Computed values

DD-r²SCANH with spin-orbit coupling run on tetragonal ordered Cs0.5Li0.5Cl in No. 129 finished: excess of the smallest direct bandgap over the fundamental bandgap at the DD-r2SCANH level = 0.18 eV
DD-r²SCANH with spin-orbit coupling run on beta-SrNH finished: excess of the smallest direct bandgap over the fundamental bandgap at the DD-r2SCANH level = 0.00 eV
DD-r²SCANH run on monoclinic NaHCl2 in No. 12 finished: excess of the smallest direct bandgap over the fundamental bandgap at the DD-r2SCANH level = 0.00 eV
DD-r²SCANH with spin-orbit coupling run on rhombohedral SrIn2Se2 in No. 166 finished: excess of the smallest direct bandgap over the fundamental bandgap at the DD-r2SCANH level = 0.14 eV
DD-r²SCANH with spin-orbit coupling run on rhombohedral ordered CaZr0.5Ti0.5O3 in No. 146 finished: excess of the smallest direct bandgap over the fundamental bandgap at the DD-r2SCANH level = 0.07 eV
DD-r²SCANH with spin-orbit coupling run on cubic Cs2Pb2O3 in No. 199 finished: excess of the smallest direct bandgap over the fundamental bandgap at the DD-r2SCANH level = 0.00 eV
DD-r²SCANH with spin-orbit coupling run on tetragonal Ca2IBrF2 in No. 99 finished: excess of the smallest direct bandgap over the fundamental bandgap at the DD-r2SCANH level = 0.00 eV
DD-r²SCANH with spin-orbit coupling run on pyrochlore La2Sn2O7 finished: excess of the smallest direct bandgap over the fundamental bandgap at the DD-r2SCANH level = 0.00 eV
DD-r²SCANH with spin-orbit coupling run on Na2CdGeS4 in I-4 finished: excess of the smallest direct bandgap over the fundamental bandgap at the DD-r2SCANH level = 0.00 eV
DD-r²SCANH with spin-orbit coupling run on rhombohedral CsY(CO3)2 in No. 166 finished: excess of the smallest direct bandgap over the fundamental bandgap at the DD-r2SCANH level = 0.01 eV
DD-r²SCANH with spin-orbit coupling run on double perovskite Sr2MgMoO6 in No. 87 finished: excess of the smallest direct bandgap over the fundamental bandgap at the DD-r2SCANH level = 0.02 eV
DD-r²SCANH with spin-orbit coupling run on orthorhombic Nb2O5 in No. 55 finished: excess of the smallest direct bandgap over the fundamental bandgap at the DD-r2SCANH level = 0.02 eV
DD-r²SCANH run on rhombohedral Li5H4F in No. 160 finished: excess of the smallest direct bandgap over the fundamental bandgap at the DD-r2SCANH level = 0.12 eV
DD-r²SCANH with spin-orbit coupling run on trigonal NaScMo2O8 in No. 164 finished: excess of the smallest direct bandgap over the fundamental bandgap at the DD-r2SCANH level = 0.00 eV
DD-r²SCANH run on beta-Si3N4 in No. 176 finished: excess of the smallest direct bandgap over the fundamental bandgap at the DD-r2SCANH level = 0.24 eV
DD-r²SCANH with spin-orbit coupling run on orthorhombic LiLa4AgO8 in No. 65 finished: excess of the smallest direct bandgap over the fundamental bandgap at the DD-r2SCANH level = 0.23 eV
DD-r²SCANH with spin-orbit coupling run on hexagonal AcI3 in No. 176 finished: excess of the smallest direct bandgap over the fundamental bandgap at the DD-r2SCANH level = 0.00 eV
DD-r²SCANH with spin-orbit coupling run on CaAuAsO4 in Cmcm finished: excess of the smallest direct bandgap over the fundamental bandgap at the DD-r2SCANH level = 1.04 eV
DD-r²SCANH with spin-orbit coupling run on LiAsH2 in C2 finished: excess of the smallest direct bandgap over the fundamental bandgap at the DD-r2SCANH level = 0.60 eV
DD-r²SCANH with spin-orbit coupling run on ilmenite-type ZnGeO3 finished: excess of the smallest direct bandgap over the fundamental bandgap at the DD-r2SCANH level = 0.19 eV
DD-r²SCANH run on alpha-Al2O3 in R-3c finished: excess of the smallest direct bandgap over the fundamental bandgap at the DD-r2SCANH level = 0.00 eV
DD-r²SCANH with spin-orbit coupling run on orthorhombic AlI3 in No. 62 finished: excess of the smallest direct bandgap over the fundamental bandgap at the DD-r2SCANH level = 0.15 eV
DD-r²SCANH with spin-orbit coupling run on 1T-Lu2CCl2 in No. 164 finished: excess of the smallest direct bandgap over the fundamental bandgap at the DD-r2SCANH level = 0.14 eV
DD-r²SCANH run on LiNO3 in R-3c finished: excess of the smallest direct bandgap over the fundamental bandgap at the DD-r2SCANH level = 0.41 eV
DD-r²SCANH run on rhombohedral Sc2(CN2)3 in No. 155 finished: excess of the smallest direct bandgap over the fundamental bandgap at the DD-r2SCANH level = 0.00 eV
DD-r²SCANH with spin-orbit coupling run on rhombohedral Ag2GeWO6 in No. 146 finished: excess of the smallest direct bandgap over the fundamental bandgap at the DD-r2SCANH level = 0.21 eV
DD-r²SCANH with spin-orbit coupling run on tetragonal NaAuF4 in No. 140 finished: excess of the smallest direct bandgap over the fundamental bandgap at the DD-r2SCANH level = 0.00 eV
DD-r²SCANH run on orthorhombic CaSc2O4 in No. 62 finished: excess of the smallest direct bandgap over the fundamental bandgap at the DD-r2SCANH level = 0.00 eV
DD-r²SCANH with spin-orbit coupling run on 3R-CuAlO2 finished: excess of the smallest direct bandgap over the fundamental bandgap at the DD-r2SCANH level = 0.51 eV
DD-r²SCANH with spin-orbit coupling run on RuAs2O6 in P-31m finished: excess of the smallest direct bandgap over the fundamental bandgap at the DD-r2SCANH level = 0.00 eV
DD-r²SCANH with spin-orbit coupling run on rhombohedral TlMg2TaO6 in No. 146 finished: excess of the smallest direct bandgap over the fundamental bandgap at the DD-r2SCANH level = 0.00 eV
DD-r²SCANH with spin-orbit coupling run on skutterudite Sn3Ir2Se3 in No. 148 finished: excess of the smallest direct bandgap over the fundamental bandgap at the DD-r2SCANH level = 0.00 eV